Computed values

Formula & Symmetry & System & Functional & Remark & Axial part b of the tungsten-183 hyperfine interaction (A∥ = a$_{iso}$ + 2b) [MHz] \\
\hline
InGaZnO$_4$ & P2/m & ($\mathrm{W_{In}}$ + $\mathrm{V_{In}}$) complex, Ga and Zn ordered in rows, charge -1, spin 1/2, on the In site with 6 O at a mean 2.19 Å and the In site with 6 O at a mean 2.19 Å, about C1 symmetry, nucleus: W with 6 O at 1.81 to 2.16 Å, part of the defect and with the most spin & PBEsol on HSE06 geometries & transition-metal guests' couplings missed their lab check; sensitive to the k-mesh; the orbital term is left out, and may be large; the isotropic part lacks core polarization & -30.2 \\
monoclinic HfO$_2$ & P2$_1$/c & ($\mathrm{La_{Hf}}$ + $\mathrm{W_{Hf}}$) complex, charge -1, spin 1, about C1 symmetry, nucleus: W with 7 O at 1.97 to 2.21 Å, part of the defect and with the most spin & PBEsol on HSE06 geometries & transition-metal guests' couplings missed their lab check; the orbital term is left out, and may be large; the isotropic part lacks core polarization & -9.41 \\